First-principles data

| formula | symmetry | functional | result |
|---|---|---|---|
| Sr2PtGa3 | Pmm2 | r²SCAN | n(Pt 5d) per atom summed over filled states 9.2; mean energy of the filled platinum 5d states measured from the Fermi level -3.09 eV; n(Ga 4s) per atom summed over filled states 1.3; mean energy of the filled gallium 4s states measured from the Fermi level -6.36 eV; n(Ga 4p) per atom summed over filled states 2.5; mean energy of the filled gallium 4p states measured from the Fermi level -2.20 eV |
| La5FeZn2 | Pbam | r²SCAN | n(La 5d) per atom summed over filled states 2.5; mean energy of the filled lanthanum 5d states measured from the Fermi level -1.30 eV; n(La 4f) per atom summed over filled states 0.2; mean energy of the filled lanthanum 4f states measured from the Fermi level -0.93 eV; n(Fe 3d) per atom summed over filled states 6.7; mean energy of the filled iron 3d states measured from the Fermi level -2.02 eV |
| Mg2TiIr5B2 | P4/mbm | r²SCAN | n(Ti 3d) per atom summed over filled states 2.8; mean energy of the filled titanium 3d states measured from the Fermi level -2.80 eV; n(Ir 5d) per atom summed over filled states 8.1; mean energy of the filled iridium 5d states measured from the Fermi level -3.27 eV; n(B 2p) per atom summed over filled states 2.7; mean energy of the filled boron 2p states measured from the Fermi level -5.28 eV |
| C4H11NO4 | P21 | r2SCAN+rVV10 | n(C 2p) per atom summed over filled states 2.6; barycentre of the filled part of the C 2p band referenced to the valence band edge E_v -4.96 eV; n(H 1s) per atom summed over filled states 0.6; barycentre of the filled part of the H 1s band referenced to the valence band edge E_v -5.72 eV; n(O 2p) per atom summed over filled states 4.8; barycentre of the filled part of the O 2p band referenced to the valence band edge E_v -3.10 eV |